formula & system & method & remark & result \\
\hline
transition state for diffusion of B into the stepped Mo(321) surface & between the most stable adsorbed and absorbed (≤ 2.15 Å deep) states of B, at 1.8 atoms/nm² & rev-vdW-DF2 & - & lower of the two B vibrational frequencies perpendicular to the path (host atoms fixed) 507 1/cm; wavenumber ν̃ of the higher of two localised B modes across the path in a static lattice 741 1/cm \\
subsurface interstitial B under the Si-terminated C54-TiSi2(111) surface & axes a < b < c, 1.5 B atoms/nm², most stable site 2.15 to 4.3 Å deep & rev-vdW-DF2 & the clean surface is partly reconstructed & lowest of the three vibrational frequencies of B (host atoms fixed) 452 1/cm; B vibrational frequency (second highest of three modes, frozen lattice) 616 1/cm; frequency ν of the stiffest of the three localized B modes with the host held fixed 628 1/cm \\
saddle-point configuration for an inward B hop at the Si-terminated TaSi$_{2}$(10$\bar{1}$2) surface & between the most stable adsorbed and absorbed (≤ 2.15 Å deep) states of B, at 1.0 atoms/nm² & rev-vdW-DF2 & - & lower of the two B vibrational frequencies perpendicular to the path (host atoms fixed) 473 1/cm; wavenumber ν̃ of the higher of two localised B modes across the path in a static lattice 533 1/cm \\
Co/Si-terminated CoSi(100) with B in a subsurface interstitial position & B coverage of 1.3 atoms/nm², most favorable site at most 2.15 Å beneath the surface & rev-vdW-DF2 & a host atom moved far off its site; metastable, as a structure with a displaced host atom lies lower & lowest of the three vibrational frequencies of B (host atoms fixed) 333 1/cm; B vibrational frequency (second highest of three modes, frozen lattice) 440 1/cm; frequency ν of the stiffest of the three localized B modes with the host held fixed 682 1/cm \\
the transition state for diffusion of B into the Ta(110) surface & 1.6 B atoms/nm², between its most stable site on the surface and that up to 2.15 Å deep & rev-vdW-DF2 & - & lower of the two B vibrational frequencies perpendicular to the path (host atoms fixed) 591 1/cm; wavenumber ν̃ of the higher of two localised B modes across the path in a static lattice 648 1/cm \\
subsurface interstitial B under the ferromagnetic Co(0001) surface & B coverage of 2.1 atoms/nm², most favorable site at most 2.15 Å beneath the surface & rev-vdW-DF2 & - & lowest of the three vibrational frequencies of B (host atoms fixed) 406 1/cm; B vibrational frequency (second highest of three modes, frozen lattice) 443 1/cm; frequency ν of the stiffest of the three localized B modes with the host held fixed 659 1/cm \\
atomic B on the Ru/Si-terminated CsCl-type RuSi(110) surface & lowest-energy site at a coverage of 1.4 B/nm² & rev-vdW-DF2 & - & lowest of the three vibrational frequencies of B (host atoms fixed) 247 1/cm; B vibrational frequency (second highest of three modes, frozen lattice) 547 1/cm; frequency ν of the stiffest of the three localized B modes with the host held fixed 836 1/cm \\
B adsorbed on Al/Sc-terminated Al$_{3}$Sc(111) & lowest-energy site at a coverage of 1.1 B/nm² & rev-vdW-DF2 & - & lowest of the three vibrational frequencies of B (host atoms fixed) 266 1/cm; B vibrational frequency (second highest of three modes, frozen lattice) 529 1/cm; frequency ν of the stiffest of the three localized B modes with the host held fixed 541 1/cm \\